With optB86b-vdW, we obtain for the CoMn(1 1 0) surface (Pm-3m) (7.9 Å thick layer) (remark: doubtful: it includes the strain energy of another functional's geometry) a surface energy σ of 2.80 J m⁻².

With CHGNet 0.3.0 (machine-learned potential), we obtain for the (001) surface of fcc La (Fm-3m) (15.3 Å film) a surface energy σ of 0.54 J m⁻².

Calculations on the AsB2Sb(11-20) surface (R3m) (3.5 Å thick layer) with PET-OMAD-S (machine-learned potential) yield a surface energy σ of 1.04 J m⁻².

With PBE, we obtain for the Ge4S2SeTe(0 1 0) surface (Cm) (9.9 Å thick layer) (remark: doubtful: it includes the strain energy of another functional's geometry) a surface energy σ of 0.25 J m⁻².

Calculations on the Pb4Pt(1 0 0) surface (P4/nbm) (10.0 Å thick layer) with PET-OMat-S (machine-learned potential) yield a surface energy σ of 0.52 J m⁻².

With r2SCAN+rVV10, we obtain for the MgO(1 1 0) surface (F-43m) (11.2 Å thick layer) (remark: doubtful: it includes the strain energy of another functional's geometry) a surface energy σ of 1.71 J m⁻². In the lab, MgO (Fm-3m) shows a surface energy of 1.2 J/m² (298 K).

With LDA, we obtain for the C16 FeZr2(1 0 1) surface (6.3 Å thick layer) (remark: doubtful: it includes the strain energy of another functional's geometry) a surface energy σ of 2.13 J m⁻².

With PET-OMAD-S (machine-learned potential), we obtain for the (100) surface of Ca3Hg2 (P4/mbm) (4.2 Å film) a surface energy σ of 0.66 J m⁻².

Calculations on the Mo2NbW(0 1 0) surface (Cmm2) (6.8 Å thick layer) with WC (remark: doubtful: it includes the strain energy of another functional's geometry) yield a surface energy σ of 3.27 J m⁻².

With PET-OMAD-S (machine-learned potential), we obtain for the (10-10) surface of wurtzite AlN (P63mc) (10.8 Å film) a surface energy σ of 2.26 J m⁻².

Calculations on the Al2As3Ga(1 0 0) surface (Imm2) (6.1 Å thick layer) with LDA (remark: doubtful: it includes the strain energy of another functional's geometry) yield a surface energy σ of 0.95 J m⁻².

Calculations on the C2Ge3Si3(11-20) surface (P3m1) (5.0 Å thick layer) with PET-OMat-S (machine-learned potential) yield a surface energy σ of 0.61 J m⁻².

With PBE+D3(BJ), we obtain for the face-centered cubic Au(1 1 1) surface (18.8 Å thick layer) (remark: doubtful: it includes the strain energy of another functional's geometry) a surface energy σ of 1.30 J m⁻². Experimentally, Au (Fm-3m) has a mean surface energy of 1.4 J/m² (solid-vapor).

With LDA, we obtain for the CGe2Si3(1 0 0) surface (I-4m2) (5.4 Å thick layer) (remark: doubtful: the cell's symmetry or starting geometry may have kept it from a lower structure) a surface energy σ of 1.21 J m⁻².

With MACE-MPA-0 (machine-learned potential), we obtain for the As3Ga5P2(1 0 0) surface (Imm2) (5.9 Å thick layer) a surface energy σ of 0.64 J m⁻².

With LDA, we obtain for the (001) surface of CuAl4 (Immm) (7.0 Å film) (remark: doubtful: it includes the strain energy of another functional's geometry) a surface energy σ of 1.06 J m⁻².